* the gas-phase protolysis MnCp2 + CH3OH → Mn(CH3O)Cp + CpH: transition-state theory with Eckart tunneling on r2SCAN-D4//ωB97X-D3(BJ) (remark: the same calculation in ωB97M-V missed its lab check on rates; a ground state's spin is unsure) log₁₀ of the second-order rate constant (cm³ molecule⁻¹ s⁻¹) in the infinite-pressure limit at 100 °C -15.0, log₁₀ of the second-order rate constant (cm³ molecule⁻¹ s⁻¹) in the infinite-pressure limit at 200 °C -14.8, log₁₀ of the second-order rate constant (cm³ molecule⁻¹ s⁻¹) in the infinite-pressure limit at 300 °C -14.6, log₁₀ of the second-order rate constant (cm³ molecule⁻¹ s⁻¹) in the infinite-pressure limit at 400 °C -14.4
* Mn/Ir(100) (single adatom): RPBE (remark: the same calculation in r2SCAN+rVV10 missed its lab check on metal adatoms) adatom adsorption energy, E_ads = E(slab+atom) − E(slab) − E(atom) -4.026 eV
* aqueous GeF3-OGe(OH)3 + H2O2 reaction (Ge–O cleaved, etchant O–O bond preserved, GeO2 cluster model), 3 further explicit waters, etchant at 1 mol/L, associative path: r2SCAN-D4/SMD//B3LYP-D4 (remark: this method missed its lab check) Gibbs free energy barrier at 25 °C (largest rise from the reactants or any preceding minimum, including off-path minima) 42.8 kJ mol⁻¹, log10 of the Eyring rate constant per bond (s⁻¹) at 25 °C and 1 M etchant 5.3
* a-SiO2 terminated by OH at an areal density of 4.1 nm⁻², band of the bend of OH bonded to Si (mixed with the Si-O stretch of OH bonded to Si; 3 modes per cell) at the reacting site after the step O-H* + O-HfBr3* → (O)2HfBr2* + HBr (earlier: HfBr4 binds at O-H and loses Br as HBr), 1.5 nm² cell: r2SCAN+rVV10 (remark: one small patch, and a learned potential made the glass; the product may have lower forms; less sure, as it couples to atoms that were held) band composition (share of the assigned motion) 63 %